With PBE, we obtain for Hf4Zr2NbN7 (space group C2/m, #12) (under uniaxial strain of -1.5% in the [001] direction) a density of states within about 0.4 eV of the Fermi level of 0.327 states/eV per atom, an energy relative to the unstrained cell of 2.495 meV/atom and a uniaxial stress, positive in tension of -4.503 GPa. Calculations on Ru3IrO8 (space group Cmmm, #65) (ε_biax = -2% in the (010) plane) with PBEsol yield a density of states within about 0.4 eV of the Fermi level of 0.547 states/eV per atom. With r²SCAN+rVV10, we obtain for ScB5As6 (space group Amm2, #38) a density of states within about 0.4 eV of the Fermi level of 0.335 states/eV per atom. With MS2, we obtain for Ti5NbC3N3 (space group Cm, #8) a density of states within about 0.4 eV of the Fermi level of 0.317 states/eV per atom. Calculations on Zr2CN (space group P3m1, #156) with LDA yield a density of states within about 0.4 eV of the Fermi level of 0.251 states/eV per atom. Calculations on LiNbS2 (space group P-6m2, #187) (-1.5% biaxial strain in (0001), no Poisson relaxation) with PBE yield a density of states within about 0.4 eV of the Fermi level of 0.325 states/eV per atom, an energy relative to the unstrained cell of 4.547 meV/atom and a mean in-plane stress, positive in tension of -3.006 GPa. Calculations on Ba2YCu3O8 (space group P4/mmm, #123) with LAK yield a density of states within about 0.4 eV of the Fermi level of 0.426 states/eV per atom. With WC, we obtain for indium (space group R-3m, #166) a density of states within about 0.4 eV of the Fermi level of 0.442 states/eV per atom.